DFT results

r2SCAN+rVV10 run on 4H-SiC(0001), with one H on each top Si atom, etch step (*C)3Si(OH) + H2O(g) → (*C)2Si(OH)2 + *CH (H2O breaking the Si-C back bond), 0.98 nm² cell (remark: on the hexagonally stacked one of this polytype's two terraces) finished: Si-O distance at the transition state (a bond that the reaction forms) = 1.79 Å, C-H distance at the transition state (a bond that the reaction forms) = 1.36 Å, oxygen–hydrogen separation in the transition state for the bond that breaks = 1.18 Å, silicon–carbon separation in the transition state for the bond that breaks = 2.38 Å, TS imag. freq. (lower limit) = 1030 cm⁻¹